Simulation summary

Q: What does optB88-vdW//rev-vdW-DF2 give for the CO/C54-TiSi2(131) adlayer (Si/Ti-terminated substrate, axes a < b < c) (periodic surface cell of 1.11 square nanometres) (remark: not checked against measurements; lies above a mixture of thinner and denser layers in rev-vdW-DF2)?
A: The mean adsorption energy per adsorbate (negative if bound) (11.8 per nm²) is -1.01 eV.

Task: estimate the HSE06 on r²SCAN geometries result for a Ga atom (bonded to 4 O; 3.17 Å from the defect) at an O vacancy holding one H (charge -1; as H on metal; the missing O was bonded to 2 In and 1 Ga; nearest metals In at 1.8 Å, In at 2.2 Å, Ga at 2.9 Å, Ga at 3.2 Å and Ga at 3.2 Å) in amorphous In-Ga-O with In:Ga = 2:1 (remark: such values missed their lab check; a learned potential made the glass; it may ionize in a larger cell; metals trap two of the electrons, and in HSE06 such forms are almost never as stable as charge +1).
Answer: quadrupole coupling C_Q of ⁷¹Ga 28.0 MHz

Q: What does rev-vdW-DF2 give for adsorbed N2O on clean RuAl(110) (non-dissociative adsorption, θ = 1.00 nm⁻²) (remark: the same calculation in r2SCAN+rVV10 missed its lab check; at best metastable, as a reacted form is lower in r2SCAN+rVV10)?
A: The adsorption energy (negative if bound) is -1.11 eV.

Q: What does hybrid DFT (HSE06) give for oxygen vacancy with 2 incorporated fluorine atoms near the interface of amorphous SiO2 on amorphous InGaZnO4 (0.8 Å deep in a-InGaZnO4, measured from interface 1) (remark: one site in one model)?
A: The net spin moment (charge state 0) is 0.00 μB.

Q: What does DFT (PBEsol) give for interstitial O at the coincidence interface of tetragonal WSi2(110) with Si-terminated 3C-SiC(111) (one solute atom per 0.71 nm², matched at 4:9 surface cells, rotated by 0.2°, SiC strained by -1.7% and -2.5%) (remark: not checked against measurements; an idealized interface, with no sites tried inside the SiC)?
A: The segregation energy from an interstitial site in bulk WSi2 (negative if bound) (most stable site) is -4.22 eV.

Q: What does LAK on r²SCAN geometries give for an In atom (bonded to 5 O; 3.29 Å from the defect) at interstitial H (charge -1; as a hydroxyl; nearest metals Zn at 2.4 Å, Zn at 2.5 Å, Ga at 2.5 Å, Zn at 2.9 Å and Zn at 3.1 Å) in amorphous phase of InGaZnO4 (270 K/ps quench) (remark: such values missed their lab check, which had only other elements; a learned potential made the glass; metals trap two of the electrons, and in HSE06 such forms are almost never as stable as charge +1)?
A: The quadrupole coupling C_Q of ¹¹⁵In is 222 MHz.

Q: What does PBEsol + transition-state theory with r²SCAN vibrations give for LaSi2 in I41/amd (0.2 at.% excess La) (remark: the same calculation in r2SCAN missed its lab check on diffusion in compounds; leaves out a mechanism that could be faster; a lower path may exist)?
A: The Arrhenius activation energy at 300 °C of the net-transport (not tracer) diffusivity of La (along c) is 3.13 eV, the log10 of the net-transport (not tracer) diffusivity of La in cm²/s at 100 °C (along c) is -48.9, the log10 of the net-transport (not tracer) diffusivity of La in cm²/s at 300 °C (along c) is -34.2 and the log10 of the net-transport (not tracer) diffusivity of La in cm²/s at 400 °C (along c) is -30.1.

Q: What does DFT (r2SCAN) give for an O atom (bonded to 2 In and 2 Zn; 2.47 Å from the defect) at an O vacancy holding two H (charge 0; as two H on metals; the missing O was bonded to 3 In and 1 Ga; nearest metals Ga at 1.9 Å, In at 2.3 Å, In at 2.6 Å, In at 2.6 Å and Ga at 3.3 Å) in amorphous In-Ga-Zn-O (In:Ga:Zn = 2:1:2) (remark: such values missed their lab check; a learned potential made the glass; the sign means little, as η is near 1)?
A: The quadrupole coupling C_Q of ¹⁷O is 2.03 MHz and the field-gradient asymmetry η is 0.92.

Task: estimate the r²SCAN-D4//ωB97X-D3(BJ) result for the reaction RuH2(CO)(g) → RuH(CO)(g) + H(g) (remark: not checked against measurements).
Answer: bond dissociation energy at 0 K 2.92 eV

Task: estimate the DD-r²SCAN result for O-site Se in alpha-quartz SiO2 (total magnetic moment 1 μB for q = -1 and 0 μB for q = -2, metastable configuration at q = -2) (remark: one charge is never the lowest (negative U); it has rearranged away from the named sites).
Answer: mass-weighted displacement ΔQ between the charge states (-1/-2) 17.22 amu^½ Å and largest displacement of an atom between the charge states (-1/-2) 1.21 Å

Q: What does optB88-vdW//rev-vdW-DF2 give for SiH2I2 adsorbed on Si-terminated tetragonal MoSi2(112) (remark: the same calculation in rev-vdW-DF2 missed its lab check)?
A: The adsorption energy (negative if bound) is -0.71 eV and the formation energy (against HI(g), SiH4(g) and H2(g)) is -2.07 eV.

Task: estimate the detailed balance with unit sticking on RPBE//rev-vdW-DF2 result for RuF5 on Ru(0001) (remark: the same calculation in rev-vdW-DF2 missed its lab check on binding energies).
Answer: log10 of the desorption rate constant in s⁻¹ (200 °C) -11.1, log10 of the desorption rate constant in s⁻¹ (300 °C) -6.0 and log10 of the desorption rate constant in s⁻¹ (400 °C) -2.5